Calculated properties

r2SCAN gives a (10-10) slab of ScMgAu2Si2 (P-6m2) (Sc (out of ScMg) termination above 2 Si) a vacuum work function of 2.9 eV.
r2SCAN+rVV10 predicts that a chemically disordered alloy of Sb1.429Bi2.571GeTe7 (P-3m1) has a volume of 33 A^3/atom.
r2SCAN with HSE06 band edges predicts that a Pr-for-Na substitution in NaYRuH6 (F-43m) (in the growth that favours it most) (remark: further charges may be stable) has a ΔHf (EF = E_VBM + Eg/2) of -1.47 eV.
r2SCAN predicts that a (110) slab of PdAl2 (Fm-3m) (PdAl2 termination above PdAl2) has an outward relaxation of surface Pd atoms relative to the slab center of -0.03 Å and an outward relaxation of surface Al atoms relative to the slab center of -0.11 Å.
r2SCAN+rVV10 predicts that the (10-14) surface of TlTbS2 (R-3m) (ending in S over TlTb) has a surface energy of 0.6 J/m^2.
r2SCAN+rVV10 with HSE06 band edges gives F on Se's site in InAsSe3 (C2/m) (site 4i at 0.32 0 0.41, in the growth that favours it most) a ΔHf (EF = E_VBM + Eg/2) of 0.15 eV.
r2SCAN with HSE06 band edges predicts that Sb on the Bi site in Ba2BiSbO6 (C2/m) (remark: further charges may be stable) has a zero-phonon energy for electron capture at a centre of charge +1 of 1.60 eV, a relaxation energy for electron capture in charge state +1 of 0.74 eV, an average phonon energy for electron capture in charge state +1 of 57 meV, a Huang–Rhys factor S (lower bound, electron capture, q = +1) of 13.0, a configuration-coordinate crossing-point barrier for electron capture by the +1 charge state of 0.25 eV and a PL band maximum ħω_max for radiative capture of a CBM electron in charge state +1 of 0.86 eV.
PBE0 gives C on Si's site next to a vacancy of Si in alpha-quartz SiO2 (P3221) (remark: C_Si–v_Si(0) may not be converged; the host may rearrange around C_Si–v_Si(-1); C_Si–v_Si can rearrange into a lower defect) an E(0/-) - E_VBM of 4.32 eV.
r2SCAN with HSE06 band edges predicts that a vacancy on the Te sublattice in BaW2TeO9 (P21) has a FWHM at 300 K of the luminescence from electron capture by a centre of charge -3 of 0.76 eV.
HSE06 predicts that S on O's site next to Ta on Hf's site in monoclinic HfO2 (P21/c) (remark: some electrons of S_O–Ta_Hf(-2) may be the host's own; a level of S_O–Ta_Hf may be missing) has a pair binding energy for Fermi energy at the conduction band edge (energy cost of separating the pair) of 0.63 eV.
r2SCAN predicts that a random alloy of Zn0.75Cd0.25TiO3 (R-3) has a volume of 11 A^3/atom.
r2SCAN+rVV10 gives a (100) slab of BaPd2Bi2 (P21/m) (Pd termination above BaPdBi) a directionally averaged tensile surface stress of 1.2 N/m.
HSE06 gives S on a lattice site next to Si on a lattice site in carbon (Fd-3m) a spin magnetic moment in the +2 charge state of 0 μB, a spin magnetic moment in the +1 charge state of 1 μB, a spin magnetic moment in the 0 charge state of 0 μB and a spin magnetic moment in the -1 charge state of 1 μB.
r2SCAN+rVV10 predicts that LaHIBr (R3m) has a ΔEf of -1.7 eV per atom.
r2SCAN predicts that a (111) slab of Y2CuO4 (Cmce) (O termination above 2 Cu and, on the other side, 2 O termination above 2 Y) has a surface energy averaged over both terminations of 1.26 J/m^2, an ESS − EV (filled surface states) of 0.19 eV, a depth of empty surface states below the conduction band minimum of 0.15 eV and an isotropic part of the mean tensile surface stress of 2.2 N/m.
r2SCAN+rVV10 gives CsPaCl14 (P1) a ΔEf of -1.2 eV per atom.